When the transition state of the gas-phase reaction Ti(N(CH3)2)4 + Si(NH2)4 → Ti(NHSi(NH2)3)(N(CH3)2)3 + HN(CH3)2 (singlet path; second reactant: a molecular model of an amino group; surface modeled: silicon nitride) is calculated with ωB97X-D3(BJ) (remark: another of the model's groups binds in the highest saddle, which may lie too low), the magnitude of ν_imag is 1229 cm-1, the titanium–nitrogen interatomic distance for the additional bond joining the reactants is 2.31 Å, the bond order (Mayer) of the additional Ti···N bonding interaction between the reactants is 0.45 and the Hirshfeld partial charge summed over the first reactant's atoms is -0.13 e. When an antiparallel bilayer of SnS2 on GaSe sliding from AbbA BaC to AbbA CbA stacking (stacking sequence read from the bottom up, capital letters denote anions, lattice-matched by strain) is calculated with optB86b-vdW (remark: not checked against measurements), the lattice constant is 3.721 Å, the electrostatic potential step change (top − bottom, in vacuum) is 0.3 mV and the switchable 2D polarisation (half the magnitude of the change in vertical dipole per unit area) is 0.001 pC/m. When NO_ads on copper (111) is calculated with detailed balance with unit sticking on optB88-vdW//rev-vdW-DF2 (remark: the same calculation in rev-vdW-DF2 missed its lab check on binding energies), the log10(k_des/s⁻¹) at 200 °C is 4.0, the log10(k_des/s⁻¹) at 300 °C is 6.1 and the log10(k_des/s⁻¹) at 400 °C is 7.6. We ran HSE06 on r2SCAN geometries on an In atom (neighbours O at 2.06, 2.12, 2.13, 2.24, 2.27 and 2.60 Å; nearest metal Ga at 3.11 Å; 4.0 Å from the defect) at an O vacancy holding one H (charge 0; as H on metal; the missing O was bonded to 2 Ga and 1 Zn; nearest metals Ga at 1.8 Å, Ga at 2.0 Å, Zn at 2.3 Å, In at 3.4 Å and In at 3.9 Å) in amorphous InGaZnO4 of low density (5.24 g/cm³) (remark: not checked against measurements; a learned potential made the glass; it may ionize in a larger cell; this method's Ga and In couplings were 30 to 70% too small in two measured radicals; the isotropic part lacks core polarization; this form is never the stable one in HSE06) and found that its ¹¹⁵In isotropic hyperfine coupling constant is 74.5 MHz, its smallest-magnitude eigenvalue of the In-115 hyperfine matrix is 73.5 MHz, its ¹¹⁵In A-tensor principal value (middle by absolute value) is 73.7 MHz and its A_max(¹¹⁵In) (hyperfine principal value of largest magnitude) is 76.4 MHz.